amorphous In-Ga-O with In:Ga = 3:1, O atom (neighbours Ga at 1.86 Å (which has 4 O), Ga at 1.90 Å (4 O), In at 2.14 Å (6 O)), undefected host, quenched structure no. 1, broadening width 1 eV, energies corrected to reproduce the experimental peak in ZnO by r2SCAN with a full core hole (remark: not checked against measurements; a learned potential made the glass) => absolute height of the 1st of 3 peaks in the oxygen K-edge absorption spectrum 1.27 Mb, O K-edge XAS peak cross-section (peak 2 of 3) 0.75 Mb, O K-edge absorption cross section at the 3rd of 3 peaks 0.31 Mb
amorphous Ga2O3, Ga atom (neighbours O at 1.88, 1.90, 1.95 and 2.08 Å; H at 1.59 Å; nearest metal Ga at 2.94 Å; 1.59 Å from the defect) at an O vacancy holding one H (charge 0; as H on metal; the missing O was bonded to 3 Ga; nearest metals Ga at 1.7 Å, Ga at 1.9 Å, Ga at 2.1 Å, Ga at 2.8 Å and Ga at 3.1 Å) by LAK on r2SCAN geometries (remark: a learned potential made the glass; this form is never the stable one in HSE06) => s-channel spin population in the atom's projector augmented-wave sphere 0.007 electrons, p component of the local spin magnetization in the PAW sphere 0.007 electrons, local d spin magnetization in the PAW sphere 0.002 electrons
a-Al₂O₃ (7.2 OH/nm²) after the reaction O-H* + Mo(NMe2)4 → O-Mo(NMe2)3* + HNMe2, H2 adsorbed, cell footprint 1.11 nm² by rev-vdW-DF2//r2SCAN+rVV10 (remark: not checked against measurements; a structure isn't fully relaxed; its electronic state is in doubt; one patch of a glass that a learned potential made; the precursor's own reaction is doubtful; the slab has a lower form) => adsorption energy for molecular (undissociated) adsorption, negative if favourable 0.03 eV
isolated neutral V–Kr diatomic system, lowest electronic state found, classical scattering, repulsive part of the potential, vs. center-of-mass energy by scalar-relativistic r2SCAN (remark: not checked against measurements) => momentum transfer cross-section σmt at a collision energy of 100 eV 4.13 Å², momentum transfer cross-section σmt at a collision energy of 300 eV 2.47 Å², momentum transfer cross-section σmt at a collision energy of 1000 eV 1.26 Å², momentum transfer cross-section σmt at a collision energy of 3000 eV 0.615 Å²